Simulation summary

Q: What does r²SCAN give for CaS3O10 (space group P21/c)?
A: The high-frequency dielectric constant ε_∞ (r2SCAN) is 2.38.

Q: What does r2SCAN+rVV10 give for Bi5Sr8As (space group I-4)?
A: The net magnetization is 0.00 Bohr magnetons per atom.

Task: estimate the r2SCANh result for Sn16Ti7GeO32 (space group I222).
Answer: E_form -2.12 eV atom⁻¹

Q: What does r2SCAN+U give for the (001) surface of Ba3V2O7 (space group I4/mmm) (remark: with the H2O split)?
A: The E_ads(H2O) on a metal or metalloid ion is -1.13 eV and the CO adsorption energy minus H2O adsorption energy on a metal/metalloid cation is 0.94 eV.